First-principles data

[ωB97M-V//r²SCAN+rVV10] SiF2 adsorbed on bare Ge(100), with buckled dimers (p(2×2)), coverage 0.78 per nm², intact (remark: the same calculation in r2SCAN+rVV10 missed its lab check): ΔE_ads (negative means binding) = -1.52 eV
[CCSD(T)-corrected RPA+rSE//r²SCAN+rVV10] HfCl₄/OH:4H-SiC(0001), with each top-layer Si bonded to a single OH, molecular adsorption, coverage 1.02 nm⁻² (remark: not checked against measurements; the cluster correction is less sure than usual; an idealized termination): ΔE_ads (negative means binding) = -0.37 eV
[r²SCAN+rVV10] atomic Cl adsorbed on fluorinated bixbyite Y2O3(111), with 3.1 bridging F per nm², coverage of 0.52 nm⁻² (remark: not checked against measurements; a self-trapped state could be lower; the gap nearly closes, so it's sensitive to the cell and method): ΔE_ads (negative means binding) = -2.20 eV, adsorption energy per half Cl₂ molecule consumed, free Cl₂ as reference = -0.89 eV
[r²SCAN+rVV10] atomic oxygen adsorbate on unpassivated NiO(100), coverage of 0.73 nm⁻² (remark: not checked against measurements; no Hubbard U): ΔE_ads (negative means binding) = -2.30 eV, adsorption energy per half O₂ molecule consumed, free O₂ as reference = 0.53 eV
[rev-vdW-DF2] Sn(NMe2)4 adsorbed on bare TiN(100), molecular adsorption, coverage 0.86 nm⁻² (remark: the same calculation in r2SCAN+rVV10 missed its lab check; at best metastable, as a reacted form is lower in r2SCAN+rVV10): ΔE_ads (negative means binding) = -1.13 eV
[rev-vdW-DF2] CpH on the Al/Sc-terminated Al₃Sc(111) surface (remark: this method missed its lab check): binding energy to the surface (negative if bound) = -1.23 eV, formation energy w.r.t. CH₄(g) + H₂(g) = 4.77 eV
[RPBE] C2H2 adsorbed on bare NiSi(010), in the setting Pnma, whose b is the shortest axis, coverage 0.89 per nm², intact (remark: not checked against measurements; the thin slab distorts; the surface is metastable, as it has a lower form): ΔE_ads (negative means binding) = -2.26 eV
[rev-vdW-DF2//r²SCAN+rVV10] N₂H₄ adsorbed on non-crystalline SiO₂ after drying, with strained, exposed Si atoms and 1.4 free OH per square nanometre, molecular adsorption, coverage 0.69 nm⁻² (remark: the same calculation in r2SCAN+rVV10 missed its lab check; one small patch, and a learned potential made the glass; the surface is metastable, as it has a lower form): ΔE_ads (negative means binding) = -1.68 eV
[rev-vdW-DF2] adsorbed SiCl₄ on the Ni-terminated (100) surface of δ-Ni₂Si (axis convention b < a < c) (remark: this method missed its lab check): binding energy to the surface (negative if bound) = -0.95 eV, E_f [HCl(g)/SiH₄(g)/H₂(g) reference] = -4.10 eV
[r²SCAN+rVV10] H2O2 adsorbed on fluorinated monoclinic HfO2(001), with 7.6 bridging F per nm², coverage 0.95 per nm², intact (remark: not checked against measurements; one of several forms of this termination; the surface is metastable, as it has a lower form): ΔE_ads (negative means binding) = -1.55 eV
[rev-vdW-DF2] SiH₃N(CH₃)₂ on (110)-oriented tetragonal MoSi₂ with a mixed Mo/Si terminating layer (remark: this method missed its lab check; some starts fell apart, so it may be short-lived): binding energy to the surface (negative if bound) = -1.80 eV, reaction energy of formation from gaseous CH₄, NH₃, SiH₄ and H₂ = -0.18 eV
[HSE06-D3//r²SCAN+rVV10] CoCp2 adsorbed on bare amorphous InGaZnO4, molecular adsorption, coverage 0.86 nm⁻² (remark: not checked against measurements; the gap nearly closes, so it's sensitive to the cell and method; one small patch, and a learned potential made the glass): ΔE_ads (negative means binding) = -1.55 eV
[r²SCAN+rVV10] Sn(iPr)(NMe2)3 adsorbed on bare Cu(111), coverage 0.67 per nm², intact (remark: this method missed its lab check; partly dissociated, with a bond stretched by over 18%; at best metastable, as a reacted form is lower in r2SCAN+rVV10): ΔE_ads (negative means binding) = -2.29 eV
[RPBE-D3//r²SCAN+rVV10] TiCl4 adsorbed on bare InAs(110), coverage 0.64 per nm², intact (remark: the same calculation in r2SCAN+rVV10 missed its lab check): ΔE_ads (negative means binding) = -0.84 eV
[r²SCAN+rVV10] B₂H₆(ads) on clean Ni(111), molecular adsorption, coverage 1.20 nm⁻² (remark: this method missed its lab check; at best metastable, as a reacted form is lower in r2SCAN+rVV10): ΔE_ads (negative means binding) = -1.07 eV
[RPBE//rev-vdW-DF2] MoI₃* on Mo(321) (remark: the same calculation in rev-vdW-DF2 missed its lab check; a bond is so stretched that an adsorbate may be little more than its pieces; some starts fell apart, so it may be short-lived): binding energy to the surface (negative if bound) = -6.29 eV, energy of formation from Mo(s), HI(g) and H₂(g) = -5.94 eV